Calculated properties

r2SCAN+D3(BJ) run on ZrSnSe₄ (Cmc2₁), hafnium substitutional on zirconium, 1 in 6 finished: cell parameter a = 3.807 angstrom, cell parameter along the b axis = 15.34 angstrom, length of lattice vector c = 10.87 angstrom, mean dopant-site bond length (CN = 8) = 2.790 angstrom, change in cell volume per atom = -0.185 %
GGA-PBEsol run on Li₂TeI₆, antimony substitutional on tellurium in a sheet, 1 in 7 finished: cell parameter a = 7.198 angstrom, thickness between the outermost atoms = 3.411 angstrom, mean dopant-site bond length (CN = 6) = 2.927 angstrom, relative variation of the area per atom = -0.174 %
r²SCAN run on SrAl (C2/m) finished: cell parameter a = 7.801 angstrom, cell parameter along the b axis = 4.503 angstrom, length of lattice vector c = 8.854 angstrom, density = 2.560 g/cm^3, avg. NN distance r_NN = 3.026 angstrom, mean nearest-neighbour (NN) distance of aluminum for a coordination number of 3 = 2.600 angstrom; vs expt.: SrAl (phase not stated): density = 2.782 g/cm³ (X-ray density)
r²SCAN run on TiNbMnRu (P4mm), rhenium substitutional on manganese, 1 in 8 finished: cell parameter a = 3.072 angstrom, length of lattice vector c = 6.147 angstrom, mean dopant-site bond length (CN = 8) = 2.661 angstrom, change in cell volume per atom = 0.999 %
GGA-PBEsol run on Tl₂InTiCl₆ (R3̄) finished: cell parameter a = 7.751 angstrom, length of lattice vector c = 16.33 angstrom, density = 4.599 g/cm^3, avg. NN distance r_NN = 2.624 angstrom, mean nearest-neighbour (NN) distance of thallium for a coordination number of 6 = 3.184 angstrom
GGA-PBEsol run on Mn₃Sb, (111) slab, about 9 Å thick finished: cell parameter a = 5.313 angstrom, avg. NN distance r_NN = 2.564 angstrom, thickness between the outermost atoms = 7.037 angstrom
r²SCAN run on Ga₅Ge (Cmmm) finished: cell parameter a = 4.788 angstrom, cell parameter along the b axis = 11.75 angstrom, length of lattice vector c = 3.872 angstrom, density = 6.422 g/cm^3, avg. NN distance r_NN = 2.752 angstrom, shortest interatomic distance d_min = 2.749 angstrom
r²SCAN run on Pt₁₂PdIn₃ (P4/mmm), cadmium substitutional on indium (site 1 of 2), 1 in 6 finished: cell parameter a = 4.005 angstrom, length of lattice vector c = 15.87 angstrom, mean dopant-site bond length (CN = 12) = 2.837 angstrom, change in cell volume per atom = -0.131 %
r²SCAN run on PbTe₂ (Pnnm) finished: cell parameter a = 6.220 angstrom, cell parameter along the b axis = 7.925 angstrom, length of lattice vector c = 4.814 angstrom, density = 6.471 g/cm^3, avg. NN distance r_NN = 2.923 angstrom, shortest interatomic distance d_min = 2.756 angstrom
r²SCAN run on Sr₂CuGaO₃S (P4/nmm), tin substitutional on gallium, 25% Sn finished: cell parameter a = 3.934 angstrom, length of lattice vector c = 15.71 angstrom, mean dopant-site bond length (CN = 5) = 2.064 angstrom, change in cell volume per atom = 3.744 %
r²SCAN run on 2H-ScCuO₂, calcium substitutional on scandium, 1 in 8 finished: cell parameter a = 3.246 angstrom, length of lattice vector c = 11.37 angstrom, mean dopant-site bond length (CN = 6) = 2.274 angstrom, change in cell volume per atom = 2.048 %
r²SCAN run on stannite-type Cu₂ZnSnS₄, rhenium substitutional on copper, 1 in 8 finished: cell parameter a = 5.456 angstrom, length of lattice vector c = 10.88 angstrom, mean dopant-site bond length (CN = 4) = 2.261 angstrom, change in cell volume per atom = 2.138 %